r2SCAN+U+rVV10 gives rhombohedral Na2PbVBr6 (No. 146) a hole mass (in the ab plane) of 7.4 m_e and a hole mass (along c) of 5.6 m_e.